When monoclinic Al₂Sr₃As₄ (C2/c, no. 15) is calculated with r2SCAN+rVV10, the hole effective mass mh* at 3° from the (001) normal is 0.18 mₑ, the hole effective mass along b is 0.80 mₑ and the hole band mass in a direction inclined at 3° to [100] is 1.1 mₑ.

When triclinic CsPrC₂O₆ (P-1, no. 2) is calculated with r2SCAN, the hole mass 13° off [011] is 9.5 mₑ and the m* of holes at 24° from the normal to (100) is 25 mₑ.

When triclinic MoYbO₄Cl (P-1, no. 2) is calculated with r2SCAN, the hole effective mass along [001] is 1.0 mₑ and the hole band mass in a direction inclined at 16° to [100] is 18 mₑ.

We ran r2SCAN on monoclinic Rh₂PbNa₂O₆ (C2/m, no. 12) and found that its hole band mass in a direction inclined at 4° to [100] is 2.3 mₑ, its hole effective mass along b is 4.5 mₑ and its hole effective mass mh* at 4° from the (001) normal is 15 mₑ.

We ran r2SCAN on trigonal U₂YK₃O₉ (P-3m1, no. 164) and found that its basal-plane hole effective mass is 2.7 mₑ and its hole effective mass along [001] is 1.8 mₑ.

We ran r2SCAN on MgMoO4·H2O (P-1) and found that its hole effective mass mh* at 26° from the (001) normal is 6.2 mₑ, its hole band mass in a direction inclined at 20° to [100] is 13 mₑ and its hole effective mass at 44° from the normal to the ac plane is 25 mₑ.

We ran r2SCAN+rVV10 on orthorhombic C₂H₇N₄NaO₂ (Pnma, no. 62) and found that its hole effective mass along b is 5.8 mₑ and its mh* along a is 8.0 mₑ.

We ran r2SCAN+rVV10 on monoclinic NbSr₂Na₃Se₆ (C2/m, no. 12) and found that its hole effective mass mh* at 6° from the (001) normal is 0.43 mₑ, its hole band mass in a direction inclined at 6° to [100] is 2.0 mₑ and its hole effective mass along b is 2.3 mₑ.